DFT results

Calculations on an O vacancy in amorphous In-Ga-Zn oxide (In:Ga:Zn = 1:3:2) (Fermi level at the conduction band minimum, against ½O2) with HSE (remark: a learned potential made the glass; not checked against measurements) yield a standard deviation over samples of the lowest formation energy plus long-range migration barrier (charge +2) of 0.18 eV.

Calculations on Al/Rh-terminated RhAl(110) with adsorbed CH₃CHCHC(CH₃)O with rev-vdW-DF2 (remark: this method missed its lab check) yield an adsorption energy (negative if bound) of -1.73 eV and a formation energy (against CH4(g), H2O(g) and H2(g)) of 3.66 eV.

Calculations on the aqueous reaction Al(OH)₂(H₂O)-OSi(OH)₃ + F⁻ (Al–O cleavage, Al silicate cluster model) (plus 3 explicit H2O, etchant conc. 1 M, route beginning with attachment of the incoming group to the metal) with LC-ωPBE-D3(BJ)/SMD//B3LYP-D4 (remark: this method missed its lab check; the metal has fewer neighbors than in many solids, so may react far more easily than its film; the metal may hold too few waters; ωB97M-V's barriers on metals are below measured ones; forms with a further bridge, which can be much lower, were left out) yield a Gibbs energy barrier at 25 °C (largest rise from the reactants or any minimum reached first) of 63.9 kJ/mol and a log10 of the Eyring rate per bond in s⁻¹ (25 °C, 1 mol/L of etchant) of 1.6.

With HSE06-D3(BJ)//r2SCAN+rVV10, we obtain for the etch step (*N)2(*NH)TiF + HF(g) + H2O(g) → (*N)2TiF2···*NH2 + H2O(g) (HF adding across the Ti-N back bond (to *NH), with H2O as the proton's relay; Ti in place of the reacting Si atom) on β-Si₃N₄(0001) surface with 6.0 NH₂ groups and 6.0 NH groups per nm² (1.50 nm² surface cell) a calculated gap of the thin slab with its surface states (before the step) of 4.07 eV, a highest occupied level of the slab (before the step, relative to vacuum) of -5.10 eV, a lowest unoccupied level of the slab (before the step, relative to vacuum) of -1.03 eV, a calculated gap of the thin slab with its surface states (after the step, with any gaseous product gone) of 3.66 eV, a highest occupied level of the slab (after the step, with any gaseous product gone, relative to vacuum) of -5.25 eV and a lowest unoccupied level of the slab (after the step, with any gaseous product gone, relative to vacuum) of -1.59 eV.

Calculations on the etch step (*Si)3SiH + HCl(g) → (*Si)3SiCl + H2(g) (HCl replacing H) on Si(111) covered by 1 ML H (one per top Si atom) (1.15 nm² surface cell) with ωB97M-V//r2SCAN+rVV10 with a CCSD(T) cluster correction (remark: r2SCAN+rVV10 missed its lab check on barriers) yield an activation barrier (from the adsorbed state) of 1.62 eV, a transition-state energy (relative to the separated reactants) of 1.50 eV, a reverse barrier (from the adsorbed products) of 2.36 eV and an overall barrier (largest rise from any state to a later one, desorption included) of 1.62 eV.

Calculations on Re_In in zincblende InP (F4̄3m) (zero net charge) with r2SCAN + T-matrix and Boltzmann transport (remark: this method missed its lab check) yield a threshold defect concentration (lowering the lattice thermal conductivity at 300 K by 10%) of 8.4e+18 cm⁻³ and a threshold defect concentration (lowering the lattice thermal conductivity at 300 K by 50%) of 1.2e+20 cm⁻³.

Calculations on the binding of F⁻ to [Ca(H₂O)₉]²⁺ in water to give [CaF(H₂O)₇]⁺ and 2 H₂O with LC-ωPBE-D3(BJ)/SMD//B3LYP-D4 with no outer waters (remark: the same calculation in ωB97M-V/SMD missed its lab check; the method's mean absolute error on like measurements is 8.8 log units) yield a log10 of the binding constant at 25 °C of 15.1.

With r²SCAN, we obtain for an O atom (bonded to 2 In and 2 Ga; 2.80 Å from the defect) at interstitial H (charge +1; as a hydroxyl; nearest metals Zn at 2.4 Å, In at 2.6 Å, In at 2.7 Å, In at 2.8 Å and In at 2.8 Å) in amorphous phase of InGaZnO₄ (3 K/ps quench) (remark: such values missed their lab check; a learned potential made the glass) a quadrupole coupling C_Q of ¹⁷O of -1.47 MHz and a field-gradient asymmetry η of 0.18.

With r2SCAN+rVV10, we obtain for lone Mo atom on a substrate-free pristine 1H-MoS₂ single layer (remark: not checked against measurements; the saddle is unconfirmed; a trap on the path costs more to leave; assumes that the spin changes freely) a barrier to pass through the sheet from where it lands of 2.09 eV.

With PBE0-D3(BJ)//ωB97X-D3(BJ), we obtain for the gas-phase reaction HfCpCl3 + cyclo[CH2SiH2CH2SiH2] → Hf(CH2SiH2CH2SiH2Cl)CpCl2 (second reactant: a molecular model of a carbosilane ring of two Si; surface modeled: a low-k organosilicate) (remark: not checked against measurements; another of the model's groups binds in the highest saddle, which may lie too low) an activation enthalpy at 298 K (from separated reactants, singlet path) of 111.6 kJ/mol.

Calculations on interstitial H near the interfaces of the Si(001)/SiO₂/ZrO₂ stack (1.7 Å into the amorphous SiO2 from interface 1, the upper (001) face of Si against SiO2, bonded to 1 O at charge +1, bonded to 1 Si at charge -1) with HSE (remark: one site in one model; its depth differs with its charge) yield a net spin moment (charge state -1) of 0.00 μB, a length of the H atom's shortest bond, to Si (charge state -1) of 1.446 Å and an intrinsic atomic orbital (IAO) charge of the H atom (charge state -1) of -0.16 e.

With HSE06 on r2SCAN geometries, we obtain for an In atom (bonded to 5 O; 3.95 Å from the defect) at an O vacancy holding one H (charge +1; as H on metal; the missing O was bonded to 1 In, 1 Ga and 2 Zn; nearest metals Ga at 1.8 Å, Zn at 2.0 Å, In at 2.1 Å, Zn at 2.7 Å and Zn at 3.0 Å) in amorphous mixed oxide of indium, gallium and zinc in the atomic proportions 5:1:6 (remark: such values missed their lab check, which had only other elements; a learned potential made the glass) a quadrupole coupling C_Q of ¹¹⁵In of 197 MHz.

With rev-vdW-DF2//r2SCAN+rVV10, we obtain for the removal of one surface atom as Ti(g) on Br adsorbed on clean TiN(100), coverage 16.8 nm⁻² (0.71 nm² surface cell) (remark: not checked against measurements; a rebuilt layer, which a real surface needn't reach; an upper bound; the slab may be too thin) a removal energy (at the easiest site found, with any ligands taken from the surface) of 11.23 eV.

Calculations on the intermediate in the aqueous oxidation of the Si-Ge bond of Si(GeH3)(OH)2-GeH3 (a cluster model of SiGe) by H2O2 with NH3 (3 further explicit waters, etchant at 1 mol/L, its parts already together, multistep oxidation; at this point: adduct) with ωB97M-V/SMD//B3LYP-D4 yield a Si-Ge Wiberg bond order (bond to the leaving group) of 0.85, an intrinsic atomic orbital charge on the central Si of 1.18 e and an intrinsic atomic orbital charge on the leaving Ge of 0.12 e.

Calculations on Ni on W's site in WSi2 (I4/mmm) with r²SCAN (remark: not checked against measurements; may not be converged with the cell's size) yield a solution energy (against bulk Ni and bulk W) of 1.96 eV.

With ωB97X-V, we obtain for the vapor-phase conversion of Ru(C₆H₆) into RuH(C₆H₆)(NH₂) via NH₃ oxidative addition a Hirshfeld charge on the Ru in the first reactant of 0.20 e.

Calculations on one NO molecule in a-C:H with 36 at.% H (modeled as C₉₆H₅₄) with PBE0-D3(BJ) on r2SCAN+rVV10 geometries (remark: not checked against measurements; the glass is a bond-switching model; the search can miss sites where the gas takes an electron or reacts) yield a solution energy at the lowest site (from the free gas, negative if bound, median over 5 cells) of -0.26 eV.

Calculations on an In atom (with a share of the trapped electrons; neighbours O at 2.11, 2.16 and 2.34 Å; nearest metal Ga at 2.65 Å; 2.75 Å from the defect) at interstitial H (charge -1; as a hydroxyl; nearest metals Ga at 2.3 Å, In at 2.5 Å, In at 2.7 Å, In at 2.9 Å and Zn at 3.2 Å) in amorphous mixed oxide of indium, gallium and zinc in the atomic proportions 2:2:1 with HSE06 on r2SCAN geometries (remark: such values missed their lab check, which had only other elements; a learned potential made the glass; metals trap two of the electrons, and in HSE06 such forms are almost never as stable as charge +1; the sign means little, as η is near 1) yield a quadrupole coupling C_Q of ¹¹⁵In of 352 MHz and a field-gradient asymmetry η of 0.95.

With B2GP-PLYP-D3(BJ)//ωB97X-D3(BJ), we obtain for the gas-phase dissociative electron attachment e⁻ + SeO2(OH)2 → SeO2(OH)⁻ + OH (remark: not checked against measurements) a thermochemical threshold energy at 0 K of -1.16 eV.

With rev-vdW-DF2, we obtain for Mo(C₆H₆)₂ bound to the silicon-terminated (101̄1) face of hexagonal-phase MoSi₂ (remark: this method missed its lab check on binding energies) a harmonic free energy of adsorption at 10 Pa (200 °C) of 0.05 eV, a harmonic free energy of adsorption at 10 Pa (300 °C) of 0.30 eV and a harmonic free energy of adsorption at 10 Pa (400 °C) of 0.54 eV.

Calculations on N_O in HfO₂ (Pca2₁) (lattice site of multiplicity 4 and Wyckoff letter a, bonded to 3 Hf and 1 O, bond lengths averaging 2.21 Å) with HSE (remark: a further charge may be stable; not checked against measurements) yield a lowest stable charge of -1 e.

With HSE, we obtain for an O vacancy in a stack of orthorhombic Hf0.5Zr0.5O2 between TiN(111) electrodes (interface 1, 1.1 Å from the electrode's outermost plane, site bonded to 3 Ti and 1 Zr, 6.3×10¹³ /cm²) (remark: one site in one model; run without spin) a number of Bader electrons that the electrode gains from the defect of 0.83.

With rev-vdW-DF2, we obtain for SiH₃Cl on an otherwise clean Cu(111) surface (intact molecule, surface coverage 1.14 nm^-2) (remark: at best metastable, as a reacted form is lower in r2SCAN+rVV10) a shortest bond from adsorbate Si to surface Cu of 2.36 Å.

With r2SCAN+rVV10//rev-vdW-DF2, we obtain for BH2N(C(CH3)(NCH3))(CH3) adsorbed on Ir(111) (remark: the same calculation in rev-vdW-DF2 missed its lab check; a bond is so stretched that an adsorbate may be little more than its pieces; some starts fell apart, so it may be short-lived) an adsorption energy (negative if bound) of -3.53 eV and a formation energy (against BH3(g), NH3(g), CH4(g) and H2(g)) of 0.25 eV.

With RPBE ΔSCF on r2SCAN+rVV10 geometries, we obtain for a C atom (in C6H19N2Si, which has no bond to the surface; bonded to 3 H and N; C-N 1.46 Å) of reacted SiMe2(NMe2)2 (turned into C6H19N2Si (with H from the slab, with no bond to the surface)) on Ru(0001), with a full layer of H in fcc hollows (coverage 0.99 per nm²) (remark: not checked against measurements; other products may be lower; the hole is probably overscreened in this small cell; a charge-transfer final state, so the main line may lie higher) a core-level C 1s binding-energy shift (relative to C bonded to 3 H and N in gaseous SiMe2(NMe2)2, after adding the adsorbate-free surface's work function) of 0.46 eV.

With r2SCAN + SOC + Boltzmann transport with a constant mean free path, we obtain for BaSn (Cmcm) (r2SCAN structure, axes c < a < b) (remark: not checked against measurements) a transverse orbital magnetoresistance Δρ/ρ (averaged over three axes, with field times mean free path at 100 T nm) of 1.9 %, a transverse orbital magnetoresistance Δρ/ρ (averaged over three axes, with field times mean free path at 1000 T nm) of 99 %, a longitudinal orbital magnetoresistance Δρ/ρ (averaged over three axes, with field times mean free path at 100 T nm) of 0.24 % and a longitudinal orbital magnetoresistance Δρ/ρ (averaged over three axes, with field times mean free path at 1000 T nm) of 4.9 %.

Calculations on the gas-phase reaction MoO2Br2 + cyclo[NHSiH2NHSiH2] → MoO2(cyclo[NSiH2NHSiH2])Br + HBr (second reactant: a molecular model of a silazane ring of two Si; surface modeled: silicon nitride) with PBE0-D3(BJ)//ωB97X-D3(BJ) (remark: not checked against measurements; a structure keeps a stray imaginary mode) yield a reaction enthalpy at 298 K of 16.3 kJ/mol.

With HSE, we obtain for wurtzite AlN carrying Zn on the cation sublattice at 4.17% site occupancy and O on the anion sublattice at 4.17% site occupancy (fully relaxed, single Al₄₆Zn₂N₄₆O₂ SQS) a static permittivity perpendicular to c (at fixed strain) of 7.80 and a static permittivity along c (at fixed strain) of 9.20.

With transition-state theory on ωB97M-V//r2SCAN+rVV10, we obtain for the reaction O-H* + MoO2Cl2 → O-MoO2Cl* + HCl on amorphous Ta2O5 with 4.7 OH per nm² (1.27 nm² cell, gas at 10 Pa) (remark: r2SCAN+rVV10 missed its lab check on sticking probabilities; a higher saddle may lie on the way; a lower path may exist; a proton moves first, over the path's highest saddle; includes a surface proton's move; one patch of a glass that a learned potential made; other bonds change too; the slab has a lower form; with estimated vibrations) a log10 of the net rate per site in s⁻¹, ignoring competing reactions (150 °C) of 4.3, a log10 of the net rate per site in s⁻¹, ignoring competing reactions (250 °C) of 4.2, a log10 of the net rate per site in s⁻¹, ignoring competing reactions (350 °C) of 4.2 and a log10 of the net rate per site in s⁻¹, ignoring competing reactions (450 °C) of 4.1.

Calculations on vacancy-mediated migration of Co in ZrB₂ (P6/mmm) (substituting for Zr, as a complex with a vacant Zr site) with HSE06 on r2SCAN geometries (remark: not checked against measurements; an upper bound; a lower path may be missing; a hybrid on so coarse a k-mesh is unreliable in a metal; activation energies built on it missed their lab check) yield a migration barrier (within the (001) plane) of 4.61 eV.

Calculations on the gas-phase reaction [Y(NH2)3]2 → 2 Y(NH2)3 with PBE0-D3(BJ) (remark: not checked against measurements) yield a dissociation enthalpy at 298 K of 258.0 kJ/mol and a reaction entropy at 298 K and 1 bar of 206 J/(mol K).

With scalar-relativistic Hartree-Fock, we obtain for a neutral K atom interacting with a neutral Tc atom in vacuum (zero of energy at infinitely separated atoms, lowest electronic state obtained) (remark: not checked against measurements) an interaction energy (2 Å apart) of 4.856 eV, an interaction energy (2.2 Å apart) of 3.079 eV, an interaction energy (2.4 Å apart) of 2.062 eV and an interaction energy (2.6 Å apart) of 1.445 eV.